Calculated properties

AM05 gives CrMoN<sub>2</sub> (P-3m1) (remark: doubtful) a computed band gap of 0.00 eV.

As measured, bulk PbS (rock salt) has a band gap of 0.4 eV (end member of PbS-SrS alloy series). PBEsol gives PbS (11-20) (P6<sub>3</sub>mc) (film thickness 8.2 Å) a computed band gap of 0.86 eV.

PBE predicts that Lu2Pd2In (P4/mbm) has a computed band gap of 0.00 eV.

HSEsol gives a (100) surface slab of ordered Zr<sub>0.5</sub>Ti<sub>0.5</sub>Si (film thickness ~7 Å, plane indexed on the ordered lattice, Ta replacing the outermost Ti atoms) a computed band gap of 0.00 eV.

PBEsol gives Ag3Cu2Cl5 (C2/m) a computed band gap of 0.65 eV.

PBE+D3(BJ) predicts that AuGaO<sub>3</sub> (010) (Cc) (film thickness 12.5 Å) has a computed band gap of 1.36 eV.

HSE06@PBE gives a sheet of Bi2SSeTe (R3m) (3 layers) a computed band gap of 1.02 eV.

In experiments on bulk Hg3Li (DO_19, P63/mmc), the band gap is 0 eV (a metal, no gap). r2SCAN predicts that Hg<sub>3</sub>Li (0001) (P6<sub>3</sub>/mmc) (film thickness 12.0 Å) has a computed band gap of 0.00 eV.